Computed values

According to DFT (r2SCAN), Dy2MgSi2 in P4/mbm has a shear modulus of 66 GPa and a Young's modulus of elasticity of 156 GPa.

According to DFT (PBEsol), LuCo3Be2 in P6/mmm has a shear modulus of 65 GPa and a Young's modulus of elasticity of 170 GPa.